Ni3Hf (No. 59), (101) slab, spin-restricted; r²SCAN+rVV10; vacuum work function: 4.42 eV
SrBa2TeO6 (No. 225); HSE06; calculated electronic band gap: 5.31 eV
VSnO4 (No. 2), neutral vacant vanadium site (Va_V); r²SCAN+U; net magnetic moment of the vacancy supercell relative to the pristine supercell: -5 μB
Al2SbAs (No. 115); r²SCAN+rVV10; Wulff-shape surface energy Σγ_hkl A_hkl/ΣA_hkl: 0.82 J m⁻²; dominant facet family's share of the equilibrium crystal shape (ECS) area: 64 %; flatness of the crystal's equilibrium form: 1; degree of elongation of the equilibrium particle shape: 1; sphericity of the equilibrium crystal shape: 0.92; formation energy E_f of 5 nm NPs: -0.212 eV/atom
In4Sb3Se (No. 121); r²SCAN+rVV10 (remark: with most of the surface rearranged); proportion of the equilibrium crystal habit covered by {001} faces: 1 %
WTa (No. 227), nitrogen in an interstitial position (N_i); r2SCAN; relaxation volume Ω_rel of an interstitial nitrogen atom: 7.6 Å^3; Δμ_tot of the cell upon incorporation of a single N atom: 0.00 μB
NdSb (Fm-3m); the RPA on formation and cohesion (on r²SCAN's orbitals); formation energy in the random phase approximation: -1.19 eV/atom; vs expt.: formation enthalpy -58.8 kcal/mol (NaCl type)
ZnAuPt4 (No. 65), (131) slab; r2SCAN; CH4 adsorption energy ΔE_ads in the molecular state from r2SCAN: -0.09 eV
InLa5Te4 (No. 87); r²SCAN+rVV10; bulk modulus: 56 GPa
Nb3Se4S2 (No. 12); r²SCAN+rVV10; net magnetization: 0.00 Bohr magnetons per atom
Ga2Ni (No. 139); r2SCAN; E_f: -0.34 eV/atom
NiZr2Ge2 (No. 12), (001) slab; RPA, on RPBE's structures; adsorption energy of CO in the random phase approximation: -1.05 eV
RhNi4Nb (No. 216); r2SCAN; bulk modulus: 243 GPa
Ga2Pd2Mg7 (No. 12), (11-1) slab; RPBE (remark: on (11−1), next to Mg and Pd); dissociative chemisorption energy of H2 with fragments on neighbouring sites at the RPBE level: -0.29 eV
delafossite YCuO2 (R-3m); derived from HSE06, and from the study of self-trapping (r²SCAN, with the carrier's self-interaction removed), with any spin-orbit correction; calculated conduction band minimum relative to the small hole polaron level, with any spin-orbit correction to Eg: 3.30 eV
BaAl4Sb2O12 (I4/m); HSE06; calculated electronic band gap: 5.57 eV
SnSi4Te4Se (No. 160); vdW-DF-cx; volume: 24.9 Å³/atom
BaCdSe2 (Pnma), neutral Cd vacancy, Cd-rich; r²SCAN+rVV10; formation enthalpy: 2.72 eV
La2CsI7 (No. 65); G₀W₀@r²SCAN; calculated G₀W₀ quasiparticle band gap: 3.87 eV
W8InLu7O32 (No. 5); r²SCAN+U; E_f: -2.83 eV/atom
ZnRb2GeTe4 (No. 121); DD-RSH-CAM with spin-orbit coupling; offset of the lowest direct gap above the band gap calculated with DD-RSH-CAM: 0.50 eV
Ta2ZrB4 (No. 71), (112) slab; r2SCAN; vacuum work function: 4.19 eV
HfMg4N4 (No. 63); r2SCAN; calculated density: 4.76 g/cm³; energy relative to the most stable decomposition products: 118 meV atom⁻¹; cohesive energy Ec: 4.74 eV/atom
Ti2In2O7 (No. 12), (111) slab; r2SCAN; surface energy: 1.07 J m⁻²